Q: What does RPBE give for the Y adatom on Si-terminated CrB-type YSi(110) (ideal cut, lowest-energy termination) (remark: not checked against measurements; uses lower magnetic states in which it wasn't relaxed; this ideal face wouldn't be stable in equilibrium)?
A: The effective formation energy E_f,eff at T = 300 °C, referenced to the stoichiometric bulk is 0.11 eV.

Q: What does RPBE give for the Al vacancy (V_{Al}) in Al-Sc compound Al2Sc (No. 227) (remark: the same calculation in r2SCAN missed its lab check on diffusion in compounds)?
A: The effective defect formation energy in the stoichiometric compound at 300 °C is 1.39 eV.

Q: What does DFT-PBEsol give for substitutional Si on the Pd sublattice paired with a single Pd vacancy in palladium silicide (PdSi) (No. 62) (remark: the same calculation in r2SCAN missed its lab check on diffusion in compounds)?
A: The effective defect formation energy in the stoichiometric compound at 300 °C is 2.39 eV.

Task: estimate the RPBE result for W vacancy in W5Si3 (I4/mcm) (remark: the same calculation in r2SCAN missed its lab check on diffusion in compounds).
Answer: effective defect formation energy in the stoichiometric compound at 300 °C 0.36 eV